L12 FePd3 (space group Pm-3m), +4.5% biaxial strain in the (110) plane, other dimensions held; WC; DOS near E_F (about ±0.2 eV): 0.914 states/eV per atom; avg. Fermi velocity v_F: 2.881 10⁵ m/s; spin polarization ratio near the Fermi energy: -48.80 %; largest local spin magnetic moment μ_spin: 3.390 μ_B [observed: unstrained FePd3 (Pm-3m): ordered moment = 2.86 μB (for Fe, ordered alloy, neutron diffraction)]
CdSnSeTe (space group R-3m); rev-vdW-DF2; DOS near E_F (about ±0.2 eV): 0.113 states/eV per atom
V2Sn (space group I4/mmm); r²SCAN+D3(BJ); DOS near E_F (about ±0.2 eV): 0.630 states/eV per atom; avg. Fermi velocity v_F: 3.414 10⁵ m/s; direction-averaged Drude plasma frequency: 3.939 eV; intraband plasma energy for polarisation parallel to the basal plane: 3.908 eV; intraband plasma frequency ω_p (E ∥ c): 4.000 eV; direction-averaged ρλ: 12.74 10⁻¹⁶ Ω m²
Cu5Si (space group P-62m), -1% uniaxial strain along [11-20]; r2SCAN; DOS near E_F (about ±0.2 eV): 0.298 states/eV per atom; ΔE vs. the undeformed cell: 0.544 meV/atom; uniaxial normal stress (compression negative): -1.299 GPa
HfTa2Nb2 (space group C2/m); r2SCAN; DOS near E_F (about ±0.2 eV): 1.332 states/eV per atom
Al2BiSbTe4 (space group P2/m); PBEsol; DOS near E_F (about ±0.2 eV): 0.457 states/eV per atom
ScGe (space group Cmcm), +1.5% shear strain between [001] and [100]; GAM; DOS near E_F (about ±0.2 eV): 0.494 states/eV per atom; avg. Fermi velocity v_F: 4.985 10⁵ m/s; ΔE vs. the undeformed cell: 1.880 meV/atom; tangential stress: 2.092 GPa
BaNiCuSi (space group P-6m2); SCAN+rVV10; DOS near E_F (about ±0.2 eV): 0.522 states/eV per atom